{"formula": "low-cristobalite SiO2(101) carrying 4.9 single silanol (≡Si–OH) sites per nm²", "case": "etch step (*O)3Si(CH3) + HF(g) → (*O)2SiF(CH3) + *OH (HF breaking the Si-O back bond), in-plane cell area of 1.63 nm²", "xc": "r2SCAN+rVV10", "highest occupied level of the slab relative to the vacuum level before reaction [eV]": -7.98, "LUMO level of the slab before the etch step (E_vac = 0) [eV]": -1.35, "outward dipole moment of the cell at the TS relative to the unreacted surface [e Å]": -0.12}
{"formula": "amorphous InGaZnO4 with a low mass density of 5.24 g cm⁻³", "case": "Ga atom (bonded to 4 O at 1.81 to 1.88 Å) (the highest in coupling of 4 such), pristine, quenched model 3", "xc": "LAK on r2SCAN geometries", "remark": "such values missed their lab check; a learned potential made the glass; the sign means little, as η is near 1", "⁷¹Ga quadrupole coupling constant (C_Q) [MHz]": 14.3}
{"formula": "bare ruthenium(0001)", "case": "MoCl5 adsorbed on a full inhibitor layer of bis(dimethylamino)dimethylsilane (bound by SiMe2(NMe2)2 → SiC6H17N2* + ½ H2; 1.9 per nm²), less one molecule per cell,, supercell area of 1.57 nm²", "xc": "transition-state theory on rev-vdW-DF2//r2SCAN+rVV10", "remark": "not checked against measurements; with estimated vibrations", "activation energy for molecular desorption from the Arrhenius equation at 400 °C [eV]": 5.28, "base-10 logarithm of the rate constant for desorption of the intact molecule in s⁻¹ at 250 °C": -32.2, "base-10 logarithm of the rate constant for desorption of the intact molecule in s⁻¹ at 400 °C": -20.9, "base-10 logarithm of the rate constant for desorption of the intact molecule in s⁻¹ at 550 °C": -13.7}
{"formula": "hydroxyl-covered monoclinic HfO2(-111) with OH densities of 2.3 nm⁻² (terminal) and 2.3 nm⁻² (bridging)", "case": "C atom (in C5MoO5; bonded to O and Mo; C-O 1.15 Å, C-Mo 1.97 Å) of the adsorbed product of the step Mo(CO)6 → Mo(CO)5* + CO, surface concentration Γ = 0.76 nm⁻²", "xc": "HSE06 ΔSCF on r2SCAN+rVV10 geometries", "remark": "its lab check passed, but had no case like this; the product may have lower forms", "E_B(C 1s) (adsorbate-free surface E_vac = 0, calibrated to one experimental line) [eV]": 291.87}
{"formula": "Ir(111) with adsorbed C6H6", "xc": "optB88-vdW//rev-vdW-DF2", "remark": "the same calculation in rev-vdW-DF2 missed its lab check", "adsorption energy E_ads (negative = bound) [eV]": -2.04, "E_f (vs. CH4(g), H2(g)) [eV]": 4.23}
{"formula": "reaction HCOOH* + I* → HCOO* + HI* on the Mo(111) surface", "xc": "rev-vdW-DF2", "remark": "this method missed its lab check", "reaction barrier referenced to the separately adsorbed reactants [eV]": 1.44}
{"formula": "Si(110), with one H on each top Si atom", "case": "reaction Si-H* + HfCl4 → Si-HfCl3* + HCl (ligand exchange on a hydrogen-ended surface), 1.25 nm² cell", "xc": "HSE06-D3(BJ)//r2SCAN+rVV10", "remark": "not checked against measurements", "activation energy with respect to the adsorbed reactant [eV]": 1.98, "E_TS − E(separated reactants) [eV]": 1.45, "reverse barrier height with respect to the products in their adsorbed state [eV]": 0.37, "overall kinetic barrier for reaction and desorption (largest cumulative climb between any state and a later one) [eV]": 1.98}
{"formula": "hydroxylated α-Al2O3(0001) (15.3 bridging OH/nm²)", "case": "band of the bend of OH bonded to two Al (the 2nd highest in wavenumber of 3 such; 2 modes per cell) at the reacting site before the step O-H* + SiMe2(NMe2)2 → O-SiMe2(NMe2)* + HNMe2, simulation cell of 1.4 nm²", "xc": "rev-vdW-DF2", "remark": "such values missed their lab check in r2SCAN+rVV10; less sure, as it couples to atoms that were held", "harmonic freq. (intensity-weighted avg.) [cm^-1]": 791}
{"formula": "diamond (C)", "case": "W_i", "xc": "r2SCAN with HSE06 band edges", "remark": "a lower state may be missing; a charge may not be stable", "upper limit of the stable charge-state range [e]": 2}